Computed values

Within rev-vdW-DF2, atomic N adsorbed on TiN(111), with a full layer of F in the places of the next N (θ = 1.08 nm⁻²) (remark: an idealized termination; a bond of the surface opens) is found to have a shortest bond from adsorbate N to surface Ti of 1.75 Å. Within r2SCAN+rVV10, aniline adsorbed on bare anatase TiO2(001) (molecular adsorbate, areal density 0.78 nm⁻²) (remark: the real surface's reconstruction is left out; the surface is metastable, as it has a lower form; a bond of the surface opens) is found to have a shortest bond from adsorbate N to surface Ti of 2.17 Å, a shortest H···O hydrogen-bond distance (adsorbate N-H donor) of 1.60 Å, a largest Δr(N–H) upon adsorption of 0.054 Å and a largest Δr(C–N) upon adsorption of 0.041 Å.